Calculated properties

According to HSE06, tetragonal Ca2CuO4 (No. 139) has a DOS near E_F (about ±0.2 eV) of 0.085 states/eV per atom.

At the HSE06 level, tetragonal MnCoZn4 (No. 123) shows a DOS near E_F (about ±0.2 eV) of 0.213 states/eV per atom, a spin polarization around the Fermi energy of -6.61 % and a highest spin magnetic moment among all atomic sites of 4.253 μ_B.

According to PBEsol, tetragonal CaMg2Au3 (No. 123) has a DOS near E_F (about ±0.2 eV) of 0.359 states/eV per atom.

At the PBEsol level, tetragonal GePbCSn (No. 115) shows a DOS near E_F (about ±0.2 eV) of 0.224 states/eV per atom, an arithmetic mean of the Voigt and Reuss shear moduli of 23.44 GPa, a VRH Young's modulus of 62.96 GPa, an elastic modulus C11 of 93.15 GPa, an elastic modulus C12 of 62.74 GPa and an elastic modulus C13 of 53.99 GPa.